Computed values

When the Co_Cu–Mn_Cu defect pair in Cu (space group Fm-3m, #225) (108-site supercell, 3.57 Å apart on lattice sites 3.57 Å apart, 4 shared host neighbours, parallel moments) is calculated with r2SCAN, the nearest Mn–Cu separation is 2.56 Å and the distance of the manganese atom from its nominal lattice position is 0.00 Å.